Simulation summary

## tetrataenite (NiFe)
DFT-PBEsol results
remark: without LO-TO splitting
highest optical phonon frequency at Γ: 300 cm^-1

## Br1 N1 Ti2 in P$\bar{6}$m2, ε$_{biax}$ = +2% in the (0001) plane, all other strains zero
DFT-PBEsol results
softest optical mode frequency at q = 0 (negative if unstable): 154.5 cm^-1

## L12 Pt$_3$Mn, collinear AFM, moments changing sign from one (111) plane to the next
DFT-PBE results
density of states within about 0.4 eV of the Fermi energy: 1.010 states/eV per atom
largest atomic spin magnetic moment: 3.789 μB
energy referenced to the solution from a ferromagnetic initial guess: 188.3 meV per Mn atom
measured: Pt3Mn (Pm-3m): ordered moment = 3.6 μB (for Mn)

## B4 Cd1 Ge1 in Pmmm, cell parameters taken from CdB$_4$Si
r²SCAN+rVV10 results
density of states within about 0.2 eV of the Fermi energy: 0.187 states/eV per atom

## HfZr3Se8 in P-3m1
GFN1-xTB (tight binding) results
remark: doubtful: it relaxed to a cell whose proportions differ from the given one's by over 8%; without LO-TO splitting
highest optical phonon frequency at Γ: 218 cm^-1

## FeCoNi in Imm2, +3% biaxial strain in the (001) plane
MEAM (force field) results
E$_{strain}$: 19.05 meV/atom
average in-plane stress (tensile positive): 8.737 GPa

## MgCdSn2O6 in R3, +0.75% biaxial strain in the (11-20) plane
DFT-PBE results
E$_{strain}$: 0.872 meV/atom
average in-plane stress (tensile positive): 1.598 GPa

## Ga2 In1 P3 in P6$_3$mc
PBEsol+D3 results
calculated E$_g$^dir: 0.911 eV